Within LDA+U, grattarolaite (Fe3PO7) (-2.4% isotropic strain within the (0001) plane) (remark: not the ground state; doubtful) is found to have a hole mass (harmonic mean over directions) of 1.821 m_e.
TaSbMo2O11 (space group No. 160) was studied in GGA-PBE, where its hole mass (harmonic mean over directions) equals 2.434 m_e.
BeCd2HgTe4 (space group Pm) (-0.75% biaxial strain in the (010) plane) was studied in AM05, where its hole mass (harmonic mean over directions) equals 0.162 m_e.
Within GGA-PBE, ZnCd2Te3 (space group No. 8) (under uniaxial strain of +0.5% in the [001] direction) is found to have a hole mass (harmonic mean over directions) of 0.149 m_e, an energy relative to the unstrained cell of 0.077 meV/atom and a uniaxial stress, positive in tension of 0.217 GPa.
Within GGA-PBEsol, Mn2SiMoO7 (space group Cm) is found to have a hole mass (harmonic mean over directions) of 1.381 m_e and a largest spin moment on one atom of 4.294 μB.
Al5Ga2As7 (space group No. 5) was studied in GGA-PBEsol, where its hole mass (harmonic mean over directions) equals 0.190 m_e.
Within rVV10, ScB2N3 (space group No. 42) is found to have a hole mass (harmonic mean over directions) of 1.274 m_e.
HfSiC2 (space group No. 186) (-0.8% isotropic strain within the (0001) plane) was studied in GGA-PBEsol, where its hole mass (harmonic mean over directions) equals 0.299 m_e, its energy relative to the unstrained cell equals 1.441 meV/atom and its mean in-plane stress, positive in tension equals -2.274 GPa.
rubidium hexachlorostannate(IV) (space group No. 128) was studied in GGA-PBE (remark: doubtful), where its hole mass (harmonic mean over directions) equals 1.856 m_e.
A nanosheet of titanium(II) bromide (in the ZrBr2 lattice) was studied in r²SCAN (remark: doubtful: the gap is so narrow that the bands may be inverted), where its hole mass (harmonic mean over directions) equals 4.306 m_e.
Within GGA-PBE, HfSi2O6 (space group No. 5) is found to have a hole mass (harmonic mean over directions) of 3.941 m_e.
Within PBE+D3(BJ), Cd2HgZnS4 (space group P3m1) (-1.6% biaxial strain in the (0001) plane) is found to have a hole mass (harmonic mean over directions) of 0.266 m_e, an energy relative to the unstrained cell of 3.520 meV/atom and a mean in-plane stress, positive in tension of -1.474 GPa.
cubic perovskite PbSnO3 (space group Pm-3m) (at 6 GPa) was studied in LDA (remark: doubtful), where its hole mass (harmonic mean over directions) equals 1.375 m_e.
ScGaO3 (space group No. 161) was studied in mBJ (remark: doubtful), where its hole mass (harmonic mean over directions) equals 2.371 m_e.
zirconium oxide (space group No. 137) was studied in PW91 (remark: doubtful), where its hole mass (harmonic mean over directions) equals 1.497 m_e.
Within r²SCAN, SnZn2GeO6 (space group No. 146) (+1.5% biaxial strain in (0001), no Poisson relaxation) (remark: doubtful) is found to have a hole mass (harmonic mean over directions) of 3.581 m_e.
Within GGA-PBEsol, SnAl2SrO6 (space group No. 146) (remark: doubtful) is found to have a hole mass (harmonic mean over directions) of 2.286 m_e.
In2Mg3GeO8 (space group No. 8) was studied in LDA (remark: doubtful), where its hole mass (harmonic mean over directions) equals 4.157 m_e.
Within GGA-PBEsol, MgLa2TiO6 (space group P21/c) (+1.6% uniaxial strain along [100]) is found to have a hole mass (harmonic mean over directions) of 1.125 m_e, an energy relative to the unstrained cell of 2.000 meV/atom and a uniaxial stress, positive in tension of 3.527 GPa.
GaCuCl2Br2 (space group No. 8) was studied in PBE+D3(BJ) (remark: doubtful), where its hole mass (harmonic mean over directions) equals 2.638 m_e.
TiSiC2 (space group No. 186) (+3% biaxial strain in (0001), no Poisson relaxation) was studied in LDA, where its hole mass (harmonic mean over directions) equals 0.958 m_e.
AlBN2 (space group No. 156) (pressure: 8 GPa) was studied in GGA-PBEsol, where its hole mass (harmonic mean over directions) equals 0.866 m_e.
Ca5CdO6 (space group Cm) was studied in r²SCAN (remark: doubtful), where its hole mass (harmonic mean over directions) equals 2.070 m_e.
cesium thallium trichloride (space group No. 225) (-3% biaxial strain in (001), no Poisson relaxation) was studied in GGA-PBEsol (remark: doubtful: the gap is so narrow that the bands may be inverted), where its hole mass (harmonic mean over directions) equals 0.454 m_e.
AlSr2SbO6 (space group No. 225) was studied in GGA-PBEsol, where its hole mass (harmonic mean over directions) equals 0.909 m_e.
La2BeSb2Te (space group No. 187) was studied in GGA-PBE, where its hole mass (harmonic mean over directions) equals 0.454 m_e.
GaIn3Se2S2 (space group No. 156) (+1.5% isotropic strain within the (0001) plane) was studied in PBE+D3(BJ), where its hole mass (harmonic mean over directions) equals 0.136 m_e, its energy relative to the unstrained cell equals 3.103 meV/atom and its mean in-plane stress, positive in tension equals 1.256 GPa.
Within LDA, GaAlBN3 (space group P3m1) is found to have a hole mass (harmonic mean over directions) of 0.581 m_e.
Ge2N2O (space group No. 36) (uniaxial [001] strain of -1.5%, laterally clamped) was studied in vdW-DF-C09, where its hole mass (harmonic mean over directions) equals 1.642 m_e, its energy relative to the unstrained cell equals 2.026 meV/atom and its uniaxial stress, positive in tension equals -3.242 GPa.
NbTaYLaO8 (space group No. 3) was studied in GGA-PBEsol, where its hole mass (harmonic mean over directions) equals 1.832 m_e.
defect chalcopyrite cadmium selenogallate (-3% isotropic strain within the (001) plane) was studied in GGA-PBEsol, where its hole mass (harmonic mean over directions) equals 0.249 m_e, its energy relative to the unstrained cell equals 6.851 meV/atom and its mean in-plane stress, positive in tension equals -1.431 GPa.
Within GGA-PBE, Ga6NP5 (space group No. 21) (+1.2% isotropic strain within the (001) plane) is found to have a hole mass (harmonic mean over directions) of 0.185 m_e, an energy relative to the unstrained cell of 2.391 meV/atom and a mean in-plane stress, positive in tension of 1.675 GPa.